First-principles data

## TaSiC₂ (No. 8), (010) slab, 6.5 Å slab
r2SCAN results
surface energy σ: 1.99 J/m2

## Pt₂NiAl₄ (No. 166), (101̄0) slab, 6.0 Å slab
vdW-DF3-opt2 results
remark: doubtful: it includes the strain energy of another functional's geometry
surface energy σ: 1.82 J/m2

## TaMo₂CN₂ (No. 187), (112̄0) slab, 7.2 Å slab
HISS results
remark: doubtful: it includes the strain energy of another functional's geometry
surface energy σ: 3.38 J/m2

## Sc₂CuGe₂ (No. 12), (010) slab, 6.0 Å slab
rev-vdW-DF2 results
remark: doubtful: it includes the strain energy of another functional's geometry
surface energy σ: 1.67 J/m2

## BaPtNiAl₅ (No. 44), (100) slab, 6.2 Å slab
SevenNet-0 (machine-learned potential) results
surface energy σ: 0.88 J/m2

## SrInSn₄ (No. 71), (010) slab, 14.0 Å slab
MS-PBEl results
remark: doubtful: it includes the strain energy of another functional's geometry
surface energy σ: 0.61 J/m2

## Cu₃Al (No. 156), (112̄0) slab, 4.0 Å slab
EAM (force field) results
surface energy σ: 1.44 J/m2

## Cu₂GeSeTe₂ (No. 44), (010) slab, 12.3 Å slab
SCAN+rVV10 results
remark: doubtful: it includes the strain energy of another functional's geometry
surface energy σ: 0.43 J/m2

## Nb₂Ti₃C₅ (No. 12), (100) slab, 8.9 Å slab
r2SCAN results
surface energy σ: 3.87 J/m2

## Ag₄TeO₅ (No. 87), (001) slab, 3.9 Å slab
PBEsol results
surface energy σ: 0.60 J/m2

## WFeIr₂ (No. 139), (100) slab, 5.7 Å slab
PET-OMat-S (machine-learned potential) results
surface energy σ: 3.05 J/m2

## hR24-tungsten triboride, (101̄0) slab, 6.0 Å slab
PBEsol results
surface energy σ: 3.86 J/m2

## FeCo₅Al₆ (No. 65), (010) slab, 6.0 Å slab
PBEsol results
surface energy σ: 2.55 J/m2

## AuAlS₂ (No. 84), (101) slab, 16.7 Å slab
r2SCAN+SOC results
remark: doubtful: it includes the strain energy of another functional's geometry
surface energy σ: 0.40 J/m2

## Rh₃Al₄ (No. 166), (0001) slab, 13.4 Å slab
HSE12+SOC results
remark: doubtful: it includes the strain energy of another functional's geometry
surface energy σ: 1.62 J/m2

## Be₂HgZn₃S₆ (No. 5), (100) slab, 16.7 Å slab
MS1 results
remark: doubtful: it includes the strain energy of another functional's geometry
surface energy σ: 0.47 J/m2

## CsTl₂NbTe₄ (No. 121), (100) slab, 20.5 Å slab
MACE-MPA-0 (machine-learned potential) results
surface energy σ: 0.11 J/m2

## Ti₂ZnGe₃ (No. 38), (010) slab, 3.7 Å slab
AM05 results
remark: doubtful: it includes the strain energy of another functional's geometry
surface energy σ: 1.89 J/m2

## Zr₄Cu₃ (No. 139), (101) slab, 12.7 Å slab
vdW-DF3-opt1 results
remark: doubtful: it includes the strain energy of another functional's geometry
surface energy σ: 2.19 J/m2

## Mn₅Fe₂Ni₃ (No. 65), (110) slab, 4.6 Å slab
r2SCAN results
remark: doubtful: this method may have relaxed the cell to another structure than the given one
surface energy σ: 2.25 J/m2

## Ga₄SiO₈ (No. 12), (001) slab, 7.5 Å slab
r2SCAN+D3(BJ) results
remark: doubtful: it includes the strain energy of another functional's geometry
surface energy σ: 1.67 J/m2

## TaNi₄Al₅ (No. 123), (110) slab, 6.0 Å slab
r2SCAN results
surface energy σ: 1.93 J/m2

## SrPd2In (P63/mmc), (10-10) surface, 7.9 Å film
r2SCAN results
surface energy σ: 1.11 J/m2

## dicobalt carbide (No. 58), (001) slab, 7.1 Å slab
PBEsol results
surface energy σ: 3.04 J/m2

## post-perovskite calcium iridate, (110) slab, 9.0 Å slab
GAM results
remark: doubtful: it includes the strain energy of another functional's geometry
surface energy σ: 1.26 J/m2

## Ag₂CdSiSeTe₃ (No. 8), (010) slab, 13.1 Å slab
HSE06 results
surface energy σ: 0.32 J/m2

## silver aluminium oxide (No. 122), (110) slab, 7.0 Å slab
MACE-MPA-0 (machine-learned potential) results
surface energy σ: 1.16 J/m2

## BaPb₃ (No. 166), (0001) slab, 14.3 Å slab
r2SCAN results
surface energy σ: 0.38 J/m2

## V₄WIr₅ (No. 123), (101) slab, 10.8 Å slab
r2SCAN results
remark: doubtful: the cells may differ in a second way, such as a distortion that only some of them made, so their differences needn't come from the stated change
surface energy σ: 3.00 J/m2

## AgZn₄ (No. 12), (001) slab, 11.0 Å slab
r2SCAN results
surface energy σ: 0.93 J/m2

## Sc5CoAg4 (P4/mmm), (110) surface, 9.2 Å film
LDA results
remark: doubtful: it includes the strain energy of another functional's geometry
surface energy σ: 1.50 J/m2

## Nb₄VGa₃ (No. 140), (101) slab, 11.1 Å slab
r2SCAN+SOC results
remark: doubtful: it includes the strain energy of another functional's geometry
surface energy σ: 2.34 J/m2